{"compound": "hexagonal La₂O₃", "system": "Co-on-La substitution, charge -1, spin 3/2, about C3v symmetry, nucleus: La with 7 O at 2.33 to 2.81 Å, 3.3 Å from the atom with the most spin, mean of 3 alike", "method": "DD-PBE0 on HSE06 geometries", "remark": "hardly checked against measurements for such a metal; the isotropic part lacks core polarization", "isotropic ¹³⁹La hyperfine coupling a [MHz]": 0.09, "axial ¹³⁹La hyperfine coupling b (A∥ = a + 2b) [MHz]": 0.27}